transition-state theory on rev-vdW-DF2//r²SCAN+rVV10 predicts that the reaction [C8H11O2Si]* + HfCp(NMe2)3 → NMe2* + [C8H11O2Si]Hf(C5H5)(NMe2)2* (HfCp(NMe2)3 = (cyclopentadienyl)tris(dimethylamido)hafnium) at a full inhibitor layer of trimethoxy(phenyl)silane (bound by SiPh(OMe)3 + H* → SiC8H11O2* + CH4O; 2.5 per nm²) on amorphous HfO2 with 6.7 OH/nm² (1.19 nm² slab cell, gas phase at 10 Pa) (remark: not checked against measurements; from a constrained structure, not a true saddle; one patch of a glass that a learned potential made; the final products' energy is unknown; with estimated vibrations) has a lg(r_net / s⁻¹) per site, competing pathways excluded, T = 150 °C of -50.1, a lg(r_net / s⁻¹) per site, competing pathways excluded, T = 250 °C of -41.9 and a lg(r_net / s⁻¹) per site, competing pathways excluded, T = 350 °C of -36.3.